First-principles data

With r²SCAN+U, we obtain for triclinic CsCo(SO4)2 in P-1, triclinic a magnetic moment per atom of 0.00 μ_B/atom. Calculations on trigonal ScBeCF in P-3m1, trigonal with r²SCAN yield a magnetic moment per atom of 0.00 μ_B/atom. Calculations on monoclinic Pd(BF4)F in P21, monoclinic with r²SCAN yield a magnetic moment per atom of 0.00 μ_B/atom. With r²SCAN+U, we obtain for monoclinic Hg2MnUO6 in P21/c, monoclinic (remark: the magnetic order is undecided) a magnetic moment per atom of 0.50 μ_B/atom. Calculations on HgCdSe2 in I-42d with GGA-PBE yield a magnetic moment per atom of 0.00 μ_B/atom. Calculations on rhombohedral GaGeTe in R-3m, rhombohedral with rev-vdW-DF2 yield a magnetic moment per atom of 0.00 μ_B/atom. With r²SCAN+U, we obtain for tetragonal BaMoF4 in I4/mcm, tetragonal (remark: the magnetic order is undecided) a magnetic moment per atom of 0.67 μ_B/atom. Calculations on rhombohedral TlBiSe2 in R3m, rhombohedral with r²SCAN+rVV10 yield a magnetic moment per atom of 0.00 μ_B/atom. Calculations on P2H3I3 in Cm with rev-vdW-DF2 yield a magnetic moment per atom of 0.00 μ_B/atom. With r²SCAN+D4, we obtain for monoclinic N2H3I3 in P21/m, monoclinic a magnetic moment per atom of 0.00 μ_B/atom. With r²SCAN+D4, we obtain for rhombohedral LiOH in R3m, rhombohedral a magnetic moment per atom of 0.00 μ_B/atom. Calculations on orthorhombic RhO2H in Pnnm, orthorhombic with r²SCAN yield a magnetic moment per atom of 0.00 μ_B/atom.